DFT results

DFT (r2SCAN) gives LiNi2Al (space group P4/mmm) (on the lattice of MgNi2Al) a density of states within about 0.2 eV of the Fermi energy of 0.453 states/eV per atom and an average Fermi velocity of 4.911 10⁵ m/s.
SCAN gives AgPd5AlGa (space group I4mm) (remark: doubtful: it includes the strain energy of another functional's geometry) a formation energy of -0.57 eV/atom.